Calculated properties

Ir(C2H4)2Cp adsorbed on Ir(100)
functional: optB88-vdW//rev-vdW-DF2
remark: the same calculation in rev-vdW-DF2 missed its lab check
formation energy (against Ir(C2H4)2Cp(g)): -1.54 eV
formation energy (against Ir(s), CH4(g) and H2(g)): 9.21 eV